Within r2SCAN+U, Hg2Ni3TeO8 [R-3m] (remark: without scattering by spins) is found to have a lattice thermal conductivity along a at 300 K by the Boltzmann equation in r2SCAN+U of 2.48 W/(m K), a lattice thermal conductivity along b at 300 K by the Boltzmann equation in r2SCAN+U of 2.48 W/(m K), a lattice thermal conductivity along c at 300 K by the Boltzmann equation in r2SCAN+U of 2.47 W/(m K), a lattice thermal conductivity in its best direction at 300 K by the Boltzmann equation in r2SCAN+U of 2.48 W/(m K) and a mean lattice thermal conductivity with one isotope of each element at 300 K by the Boltzmann equation in r2SCAN+U of 2.50 W/(m K).
Within DFT-r2SCAN, the orthorhombic C3 Pr5 Si10 W10 (001) surface [Cmmm, No. 65] is found to have a surface energy of 1.67 J/m2.
Cs7B12H12 [Pm-3] was studied in DFT-r2SCAN, where its formation energy equals -0.34 eV/atom.
The (211) surface of B2 MgAg [Pm-3m] was studied in DFT-r2SCAN, where its surface energy equals 1.07 J/m2.